Calculated properties

crystal  space group  theory  energy of formation [eV/atom]  experiment
Mg₃ZnO₄  #186  HSE06  -2.42  -
Nd₃Ni₆Si₂  #229  r2SCAN  -0.52  -
ZnMn₂N₃  #160  r2SCAN  -0.35  -
BeCO₃  #152  r2SCAN+rVV10  -2.07  BeCO3 (phase not stated): formation enthalpy -245 kcal/mol (298.15 K)
Ca3Th3F16  P321  r2SCAN+rVV10  -4.25  -
GaO  #148  r2SCAN  -1.70  -
La₃Ga₅HfO₁₄  #150  r2SCAN  -2.89  -
Li₂SiO₃  #36  r2SCAN  -2.73  formation enthalpy -1648.1 kJ/mol, or -2.8469 eV/atom (298 K)
Sr₅NiPd₃Zn  #36  r2SCAN  -0.41  -
Hf₃TiPo₂  #99  r2SCAN+D4  -0.36  -
Al₃(CN₂)₃N  #146  r2SCAN  -0.61  -
Hf4TlGaPbN2  P3m1  r2SCAN  -0.94  -